DFT results

Task: estimate the LAK result for the (100) surface of MgTl2SiSe4 (I-42m) (11.9 Å film) (remark: doubtful: it includes the strain energy of another functional's geometry).
Answer: E_surf 0.21 J/m²